Ag3HfF7 (Cm), interstitial Ag, in the growth that favours it most by r2SCAN with HSE06 band edges => formation energy with Fermi level at valence band top (charge +1) -1.35 eV
Cu2HgSiTe3Se (Cm), F on Se's site, in the growth that favours it most by r2SCAN+rVV10 with HSE06 band edges => formation energy with Fermi level at valence band top (charge +1) 1.31 eV, formation energy with Fermi level at valence band top (charge 0) 2.01 eV, formation energy with Fermi level at valence band top (charge -1) 2.80 eV